First-principles data

tetragonal AgBaLiSiTe4 in I-4, tetragonal (carriers: holes, per-atom: 0.1) was studied in r²SCAN, where its superconducting temperature with 0.1 holes per atom in r2SCAN equals 2.2 K, its superconducting temperature by anisotropic theory with 0.1 holes per atom in r2SCAN equals 2.5 K, its electron-phonon coupling λ with 0.1 holes per atom in r2SCAN equals 0.65 and its logarithmic mean energy of the phonons that couple with 0.1 holes per atom in r2SCAN equals 7.7 meV. trigonal Ta2Al2Li2O9 in P-3c1, trigonal was studied in HSE, where its calculated least direct gap equals 5.44 eV and its calculated band gap with spin-orbit coupling equals 5.22 eV.